DFT results

Calculations on the initial uptake of bis(ethylbenzene)molybdenum with no inhibitor on clean Mo(110) vs. methylated amorphous SiO2 as a proxy for SiOCH, with Si-CH3 and OH densities of 2.8 and 1.4 nm⁻² (precursor pressure at the surface 10 Pa) with transition-state theory on rev-vdW-DF2//r²SCAN+rVV10 (no better than guessing on published processes) (remark: this method missed its lab check on sticking probabilities; first steps on ideal surfaces, not a film's selectivity; one patch of a glass that a learned potential made; the limits are for a further step that takes 1 s or no time; the slab may have a lower form; this approach missed its lab check on selectivity; uptake on Mo(110) may be too high; uptake on SiOCH may be too low) yield a lower estimate of log10 of the relative uptake rate, Mo(110) vs. SiOCH, at T = 150 °C of 13.7, a lower estimate of log10 of the relative uptake rate, Mo(110) vs. SiOCH, at T = 250 °C of 12.1, a lower estimate of log10 of the relative uptake rate, Mo(110) vs. SiOCH, at T = 350 °C of 11.0, an upper bound on log10 of the uptake-rate ratio, Mo(110) to SiOCH, at 150 °C of 15.3, an upper bound on log10 of the uptake-rate ratio, Mo(110) to SiOCH, at 250 °C of 16.1 and an upper bound on log10 of the uptake-rate ratio, Mo(110) to SiOCH, at 350 °C of 16.6.